First-principles data

With vdW-DF2, we obtain for EtNH2 adsorbed on bare Cu(111) (adsorbed as the whole molecule, 1.14 per square nanometre) a shortest bond from adsorbate N to surface Cu of 2.23 Å.
With r2SCAN on r2SCAN+rVV10 geometries, we obtain for fluorine substituted on the oxygen site at the 180° domain wall on (100) in ferroelectric Pca2_1 HfO₂ (with the tetragonal pattern reversed and the polar layers in register, charge +1, defect at (0.25, 0.75, 0.25) of the non-polar parent's cell, 3-fold O site, one defect per 51 Å² of wall, wall moving with oxygen crossing the cation plane) (remark: not checked against measurements) a barrier for the same area of wall without the defect of 0.090 eV.